Compound & Case & Method & Remark & Result \\
\hline
Rh(hfac)(CO)$_2$* → Rh(hfac)(CO)* + CO* on Rh(211) + 5.6 O/nm² & 1.78 nm² cell, hfac: hexafluoroacetylacetonate & harmonic transition-state theory on RPBE//rev-vdW-DF2 & may be too fast, as any rise to the separated fragments isn't counted; the reactant is unbound in this method, so this means little & log10 of the forward rate constant in s⁻¹ at 200 °C 11.0; log10 of the forward rate constant in s⁻¹ at 300 °C 11.3; log10 of the forward rate constant in s⁻¹ at 400 °C 11.6 \\
the reaction HCOOH* → CHOH* + O* on Mo(110) precovered with 2.3 (EtCp) per nm² & 1.75 nm² cell & harmonic transition-state theory on RPBE//rev-vdW-DF2 & - & log10 of the forward rate constant in s⁻¹ at 200 °C 6.3; log10 of the forward rate constant in s⁻¹ at 300 °C 7.5; log10 of the forward rate constant in s⁻¹ at 400 °C 8.4; 300 °C reverse rate constant per site at unit coverages, log10(k/s⁻¹) 2.3 \\
OC(O)CFO(a) → CFO(a) + CO$_2$(a) on the iridium (100) surface & - & harmonic transition-state theory on r2SCAN+rVV10//rev-vdW-DF2 & the same calculation in rev-vdW-DF2 missed its lab check on barriers & log10 of the forward rate constant in s⁻¹ at 200 °C 6.9; log10 of the forward rate constant in s⁻¹ at 300 °C 7.8; log10 of the forward rate constant in s⁻¹ at 400 °C 8.5; 300 °C reverse rate constant per site at unit coverages, log10(k/s⁻¹) -1.4 \\
*Al(CH$_3$)$_2$F → *Al(CH$_3$)$_2$ + *F over Pt(111) & - & harmonic transition-state theory on RPBE//rev-vdW-DF2 & a bond is so stretched that an adsorbate may be little more than its pieces; the barrier may be far too high, as the path may not begin at the reactant's lowest pose; a reactant or product has no intact minimum & log10 of the forward rate constant in s⁻¹ at 200 °C -2.7; log10 of the forward rate constant in s⁻¹ at 300 °C 0.0; log10 of the forward rate constant in s⁻¹ at 400 °C 2.0 \\
reaction Ti(CH3)2(Cp)* → Ti(CH3)2* + (Cp)* on Si/Ti-terminated Ti5Si3(0001) & - & harmonic transition-state theory on optB88-vdW//rev-vdW-DF2 & the same calculation in rev-vdW-DF2 missed its lab check on barriers; the program warned about an electronic state; the saddle has no imaginary mode on a rigid slab; the barrier may be far too high, as the path may not begin at the reactant's lowest pose; an earlier saddle may be higher & log10 of the forward rate constant in s⁻¹ at 200 °C 6.2; log10 of the forward rate constant in s⁻¹ at 300 °C 7.4; log10 of the forward rate constant in s⁻¹ at 400 °C 8.2; 300 °C reverse rate constant per site at unit coverages, log10(k/s⁻¹) 7.1 \\
the reaction MoF5* → MoF4* + F* on Si-terminated tetragonal MoSi2(112) precovered with 19.4 Mo per nm² & 1.24 nm² cell & harmonic transition-state theory on rev-vdW-DF2 & this method missed its lab check on clean surfaces' barriers; the surface itself rearranges; an adsorbed state may be short-lived; it may split as it lands; the barrier may be far too high, as the top wasn't joined to the reactant; no saddle, as the path falls straight to the products; may be too fast, as any rise to the separated fragments isn't counted; further bonds break past the saddle & log10 of the forward rate constant in s⁻¹ at 200 °C 8.4; log10 of the forward rate constant in s⁻¹ at 300 °C 9.3; log10 of the forward rate constant in s⁻¹ at 400 °C 9.9 \\
elementary step AlClI$_2$* → AlI$_2$* + Cl* on D0₂₃-type ZrAl$_3$(110) with Al termination & - & harmonic transition-state theory on RPBE//rev-vdW-DF2 & - & log10 of the forward rate constant in s⁻¹ at 200 °C 11.8; log10 of the forward rate constant in s⁻¹ at 300 °C 12.0; log10 of the forward rate constant in s⁻¹ at 400 °C 12.1; 300 °C reverse rate constant per site at unit coverages, log10(k/s⁻¹) 10.2; log10 of the reaction probability per gas-surface collision at 300 °C 0.0 \\
the reaction HfNF* + H* → HfN* + HF* on Hf/N-terminated HfN(100) & - & harmonic transition-state theory on RPBE//rev-vdW-DF2 & freeing the products takes more than this barrier; a lower minimum lies just before the saddle; only an estimate, as no saddle converged; a reactant or product has no intact minimum & log10 of the forward rate constant in s⁻¹ at 200 °C, per site at unit coverages -15.5; log10 of the forward rate constant in s⁻¹ at 300 °C, per site at unit coverages -10.5; log10 of the forward rate constant in s⁻¹ at 400 °C, per site at unit coverages -6.9 \\